DFT results

crystal	symmetry	case	method	calculated band gap [eV]	lab value
ordered Cd0.5Mg0.25Zn0.25Te	P2221, No. 17	-	PBE0@PBE	2.7	-
ordered CdS0.5Se0.5	P3m1, No. 156	-	PBEsol+U	0.5	-
ordered InP0.25As0.5Sb0.25	P3m1, No. 156	ordered P3m1 structure with 30% unlike-atom pairs	PBEsol	0.0	-
AgNbO3	P4/mbm	-2% biaxial strain in the (001) plane	PBE	0.8	unstrained AgNbO3 (phase not stated): band gap = 2.86 eV
Si2CGe	R3m	-0.5% biaxial strain in the (0001) plane	LDA	0.0	-
wurtzite BAs	P63mc	-	GW (G0W0@LDA)	1.8	BAs (F-43m): band gap = 1.8 eV (approximate value)
ordered AlP0.5Sb0.5	R3m, No. 160	-	LDA	0.5	-
tetragonal lead(II) titanate	-	-1.5% uniaxial strain parallel to [100]	GW (G0W0@PBEsol)	3.9	-
HfTiO4	P21/m	-2.4% biaxial strain in the (010) plane	optB88-vdW	3.1	HfTiO4 (orthorhombic, Pbcn): optical gap = 3.42 eV (film, annealed, indirect allowed transition, XPS Hf:Ti 0.38:0.62, optical absorption)
RbNaH2O2	Pm	-	LDA	2.3	-
Ga4Sb3P	P-43m	-	PBE	0.0	-
scandium gallium oxide ScGaO3	P63/mmc, No. 194	(0001) biaxial strain, ε = +2%	r2SCANh	4.3	-